Relaxed structures from a DFT study of H2O2 adsorbed on Ir(111) precovered with 3.1 acac per nm²

They can include metastable forms and reference structures, such as a clean host or a free molecule. Learned potentials proposed many of the starting structures, and made any amorphous part.

A slab (C25H35Ir150O10), relaxed in rev-vdW-DF2 with the first 100 atoms held:
220
Lattice="13.643 0 0 -6.8215 11.8152 0 0 0 30" pbc="T T F"
Ir 1.364 0.788 6
Ir 4.093 0.788 6
Ir 6.821 0.788 6
Ir 9.55 0.788 6
Ir 12.279 0.788 6
Ir 0 3.151 6
Ir 2.729 3.151 6
Ir 5.457 3.151 6
Ir 8.186 3.151 6
Ir 10.914 3.151 6
Ir -1.364 5.514 6
Ir 1.364 5.514 6
Ir 4.093 5.514 6
Ir 6.822 5.514 6
Ir 9.55 5.514 6
Ir -2.729 7.877 6
Ir 0 7.877 6
Ir 2.729 7.877 6
Ir 5.457 7.877 6
Ir 8.186 7.877 6
Ir -4.093 10.24 6
Ir -1.364 10.24 6
Ir 1.364 10.24 6
Ir 4.093 10.24 6
Ir 6.822 10.24 6
Ir 0 0 8.228
Ir 2.729 0 8.228
Ir 5.457 0 8.228
Ir 8.186 0 8.228
Ir 10.914 0 8.228
Ir -1.364 2.363 8.228
Ir 1.364 2.363 8.228
Ir 4.093 2.363 8.228
Ir 6.822 2.363 8.228
Ir 9.55 2.363 8.228
Ir -2.729 4.726 8.228
Ir 0 4.726 8.228
Ir 2.729 4.726 8.228
Ir 5.457 4.726 8.228
Ir 8.186 4.726 8.228
Ir -4.093 7.089 8.228
Ir -1.364 7.089 8.228
Ir 1.364 7.089 8.228
Ir 4.093 7.089 8.228
Ir 6.821 7.089 8.228
Ir -5.457 9.452 8.228
Ir -2.729 9.452 8.228
Ir 0 9.452 8.228
Ir 2.729 9.452 8.228
Ir 5.457 9.452 8.228
Ir 0 1.575 10.456
Ir 2.729 1.575 10.456
Ir 5.457 1.575 10.456
Ir 8.186 1.575 10.456
Ir 10.914 1.575 10.456
Ir -1.364 3.938 10.456
Ir 1.364 3.938 10.456
Ir 4.093 3.938 10.456
Ir 6.822 3.938 10.456
Ir 9.55 3.938 10.456
Ir -2.729 6.301 10.456
Ir 0 6.301 10.456
Ir 2.729 6.301 10.456
Ir 5.457 6.301 10.456
Ir 8.186 6.301 10.456
Ir -4.093 8.665 10.456
Ir -1.364 8.665 10.456
Ir 1.364 8.665 10.456
Ir 4.093 8.665 10.456
Ir 6.821 8.665 10.456
Ir -5.457 11.027 10.456
Ir -2.729 11.027 10.456
Ir 0 11.027 10.456
Ir 2.729 11.027 10.456
Ir 5.457 11.027 10.456
Ir 1.364 0.788 12.684
Ir 4.093 0.788 12.684
Ir 6.821 0.788 12.684
Ir 9.55 0.788 12.684
Ir 12.279 0.788 12.684
Ir 0 3.151 12.684
Ir 2.729 3.151 12.684
Ir 5.457 3.151 12.684
Ir 8.186 3.151 12.684
Ir 10.914 3.151 12.684
Ir -1.364 5.514 12.684
Ir 1.364 5.514 12.684
Ir 4.093 5.514 12.684
Ir 6.822 5.514 12.684
Ir 9.55 5.514 12.684
Ir -2.729 7.877 12.684
Ir 0 7.877 12.684
Ir 2.729 7.877 12.684
Ir 5.457 7.877 12.684
Ir 8.186 7.877 12.684
Ir -4.093 10.24 12.684
Ir -1.364 10.24 12.684
Ir 1.364 10.24 12.684
Ir 4.093 10.24 12.684
Ir 6.822 10.24 12.684
Ir 5.46 0.019 14.896
Ir 8.196 0.01 14.903
Ir 10.903 0.007 14.925
Ir 1.343 2.354 14.883
Ir 4.096 2.372 14.905
Ir 6.817 2.374 14.928
Ir 9.551 2.357 14.907
Ir 12.274 2.355 14.904
Ir -2.72 4.744 14.914
Ir 0.008 4.739 14.894
Ir 2.729 4.727 14.909
Ir 5.454 4.724 14.906
Ir 8.177 4.726 14.892
Ir -4.084 7.103 14.91
Ir -1.362 7.089 14.932
Ir 1.36 7.088 14.896
Ir 4.068 7.088 14.926
Ir 6.818 7.124 14.914
Ir -2.732 9.442 14.904
Ir -0.014 9.445 14.899
Ir 5.431 9.44 14.94
Ir 2.722 9.466 14.922
Ir 8.175 9.463 14.947
Ir -4.113 11.807 14.886
Ir 6.809 11.809 14.9
Ir 2.726 1.574 17.033
Ir 8.177 6.283 17.048
Ir -0.02 11.016 17.04
Ir -2.709 11.055 17.042
Ir 5.461 1.546 17.131
Ir 8.192 1.58 17.135
Ir 10.941 1.603 17.097
Ir -1.327 3.927 17.071
Ir 1.345 3.883 17.054
Ir 6.859 3.954 17.113
Ir 9.56 3.973 17.055
Ir 2.745 6.216 17.09
Ir -2.697 6.266 17.143
Ir 5.48 6.318 17.053
Ir -4.086 8.649 17.143
Ir 4.055 8.63 17.135
Ir -1.351 8.664 17.101
Ir 1.345 8.68 17.099
Ir 6.811 8.657 17.148
Ir 2.725 11.038 17.114
Ir 5.45 11.024 17.09
Ir -5.388 11.054 17.101
Ir 0.009 1.533 17.233
Ir 4.102 3.913 17.15
Ir 0.053 6.295 17.207
O 2.248 6.021 19.061
C 1.029 6.683 19.137
C 1.331 8.211 19.131
C 5.782 11.247 19.136
O -5.503 11.569 19.089
C 0.127 0.467 19.15
O 10.768 1.803 19.238
C 8.373 1.544 19.296
O 5.22 1.595 19.292
C 4.242 3.793 19.299
O 6.625 4.203 19.286
O -3.008 6.313 19.292
C -3.939 8.538 19.29
O 3.736 8.598 19.255
O -1.555 8.905 19.257
O 6.652 8.972 19.265
O 2.437 11.117 19.284
C 5.446 4.628 19.531
C 9.633 2.252 19.589
H 0.519 8.737 19.648
C -2.718 9.325 19.561
H 4.896 11.666 19.635
C 8.409 0.138 19.711
H 7.52 2.075 19.728
H 3.354 4.271 19.733
H -4.807 9.028 19.739
C 4.452 2.438 19.823
C -3.792 7.161 19.789
C 2.623 8.479 19.819
C 6.199 9.999 19.826
H 6.031 6.643 20.047
H 0.915 2.226 20.122
H -0.009 5.08 20.134
H 4.274 6.296 20.208
H -2.049 11.26 20.183
C 0.123 1.481 20.284
H -0.842 2 20.329
C 5.284 5.89 20.332
C 0.182 6.153 20.28
H -0.779 6.681 20.328
H -3.824 11.003 20.318
H 8.655 3.957 20.449
H 10.454 4.075 20.358
C -2.836 10.538 20.43
C 9.601 3.409 20.541
H 0.234 10.536 20.604
H 8.155 6.266 20.692
C 0.681 11.514 20.83
H 2.862 1.503 20.869
H 6.711 0.434 21.01
C 9.082 6.769 21.02
C 3.784 2.058 21.114
H 0.717 6.285 21.241
H 0.306 0.972 21.252
C 2.637 8.496 21.324
C 6.175 9.969 21.329
H 5.431 5.627 21.4
H -2.709 10.216 21.484
H 9.67 3.008 21.571
H 9.659 6.053 21.619
H 8.802 7.643 21.622
H 4.427 1.387 21.7
H 3.505 2.94 21.705
H 2.768 7.455 21.67
H 1.687 8.862 21.731
H 6.136 8.936 21.701
H 3.476 9.093 21.702
H 7.109 10.438 21.688
H 5.339 10.56 21.727
H 1.288 11.411 21.747
